DFT results

* RbVO2(HPO4) [Pbca]: HSE calculated energy band gap 3.85 eV